First-principles data

With r2SCAN meta-GGA, we obtain for TiAs [P6₃/mmc] a Ti RMS displacement per axis at 298 K of 0.074 Å and an As RMS displacement per axis at 298 K of 0.067 Å.
With r2SCAN meta-GGA, we obtain for Ag₆CrF₁₂ [R-3] an Ag RMS displacement per axis at 298 K of 0.136 Å, a Cr RMS displacement per axis at 298 K of 0.111 Å and a F RMS displacement per axis at 298 K of 0.172 Å.
With r2SCAN meta-GGA, we obtain for CaZn₁₁ [I4₁/amd] a Ca RMS displacement per axis at 298 K of 0.097 Å and a Zn RMS displacement per axis at 298 K of 0.099 Å.
With r2SCAN meta-GGA, we obtain for CuZn₂MnSe₄ [I-42m] a Cu RMS displacement per axis at 298 K of 0.128 Å, a Zn RMS displacement per axis at 298 K of 0.122 Å, a Mn RMS displacement per axis at 298 K of 0.117 Å and a Se RMS displacement per axis at 298 K of 0.109 Å.
With r2SCAN meta-GGA, we obtain for wurtzite CuH a Cu RMS displacement per axis at 298 K of 0.144 Å and a H RMS displacement per axis at 298 K of 0.167 Å.
With r2SCAN+rVV10, we obtain for In₃Te₂Se [I4/mmm] an In RMS displacement per axis at 298 K of 0.128 Å, a Te RMS displacement per axis at 298 K of 0.107 Å and a Se RMS displacement per axis at 298 K of 0.127 Å.
Calculations on Ti2AlC [R3m] with r2SCAN meta-GGA yield a Ti RMS displacement per axis at 298 K of 0.055 Å, an Al RMS displacement per axis at 298 K of 0.088 Å and a C RMS displacement per axis at 298 K of 0.062 Å.
Calculations on BaRh₂B₂ [I4/mmm] with r2SCAN meta-GGA yield a Ba RMS displacement per axis at 298 K of 0.096 Å, a Rh RMS displacement per axis at 298 K of 0.066 Å and a B RMS displacement per axis at 298 K of 0.084 Å.
Calculations on AgZnScF₆ [P-31c] with r2SCAN meta-GGA yield an Ag RMS displacement per axis at 298 K of 0.137 Å, a Zn RMS displacement per axis at 298 K of 0.126 Å, a Sc RMS displacement per axis at 298 K of 0.123 Å and a F RMS displacement per axis at 298 K of 0.150 Å.
With r2SCAN+rVV10, we obtain for β-AgI an Ag RMS displacement per axis at 298 K of 0.285 Å and an I RMS displacement per axis at 298 K of 0.235 Å.
With r2SCAN+U+rVV10, we obtain for Mn5SnO12 [C2/m] a Mn RMS displacement per axis at 298 K of 0.067 Å, a Sn RMS displacement per axis at 298 K of 0.094 Å and an O RMS displacement per axis at 298 K of 0.078 Å.
With r2SCAN meta-GGA, we obtain for ErCo(CN)₆ [P6₃/mmc] an Er RMS displacement per axis at 298 K of 0.084 Å, a Co RMS displacement per axis at 298 K of 0.086 Å, a C RMS displacement per axis at 298 K of 0.121 Å and a N RMS displacement per axis at 298 K of 0.161 Å.